DFT results

According to vdW-DF-C09, lonsdaleite-type tin has a computed energy band gap of 0.0 eV. In experiments on Sn (α), the band gap is 0.0 eV (300 K, direct).
According to rev-vdW-DF2, a two-dimensional (2D) nanosheet of orthorhombic SnGeSe2 [Pmc2_1, #26] (1 monolayer) (remark: doubtful) has a valence band maximum below the vacuum level of 4.9 eV.
At the MACE-MPA-0 (machine-learned potential) level, pyrochlore lanthanum hafnate [Fd-3m, #227] shows a volume of 14 A^3/atom.
At the DFT (PBE) level, a Fe_Rh center (8-fold site) in orthorhombic Ru2Rh3CoAl6 [Pmmm, #47] (8.33% Fe substitution) (remark: doubtful) shows a net magnetic moment of the simulation cell (spin only) of 1.991 μ_B.
According to DFT (PBEsol), a V_Ca^{0} center in anhydrite (calcium sulfate) [Cmcm, #63] (periodic cell with 48 atoms) has a computed largest spacing between adjacent energy levels near the Fermi level of 6.104 eV and a computed energy of the lowest unoccupied state relative to the highest occupied state of 0.000 eV.
At the PBE+D3(BJ) level, PbSnO2 [P4/nmm] shows a computed lowest direct band-gap energy E_dir of 1.712 eV.
According to DFT (r2SCAN), a (11-20)-oriented beta-molybdenum disilicide surface [P6_222, #180] (t_film = 3.8 Å) has a surface energy of 2.2 J/m2.
According to DFT (PBE), a (1 0 0)-oriented orthorhombic HfTiN surface [Pmn2_1, #31] (t_film = 7.8 Å) has a vacuum work function of 3.3 eV.